{"compound": "trigonal MoN6Zr5", "space_group": "P-3m1", "method": "r2SCAN+rVV10", "ΔE_f [eV per atom]": -1.73}
{"compound": "orthorhombic Ag2S2SeSn", "space_group": "Cmc2_1", "method": "DFT-HSE06", "computed minimum vertical band gap [eV]": 1.065}
{"compound": "Ba3Sr3As2PBr3", "space_group": "Cm", "method": "DFT-r2SCAN", "avg. distance from P to its 6 NNs [angstrom]": 3.105, "avg. distance from As to its 6 NNs [angstrom]": 3.153}
{"compound": "monoclinic Ge3MoSiTi", "space_group": "C2", "system": "(010) biaxial strain, ε = -1.5%", "method": "DFT-HSE06", "computed VBM–CBM gap [eV]": 0.00}
{"compound": "orthorhombic Ge3Si", "space_group": "Pmma", "method": "GFN1-xTB (tight binding)", "mean atomic volume [Å3/atom]": 23.7}
{"compound": "orthorhombic MgSe2TeZn2", "space_group": "Imm2", "method": "DFT-r2SCAN", "remark": "without LO-TO splitting", "highest phonon wavenumber at q = 0 (without LO–TO splitting) [cm-1]": 281}
{"compound": "B2 AlIr", "space_group": "Pm-3m", "system": "under uniaxial strain of -2.25% in the [001] direction, other dimensions fixed", "method": "revTPSS", "computed VBM–CBM gap [eV]": 0.00}
{"compound": "trigonal Br6CsGeSb", "space_group": "P312", "method": "DFT-PBEsol", "bulk elastic modulus [GPa]": 12}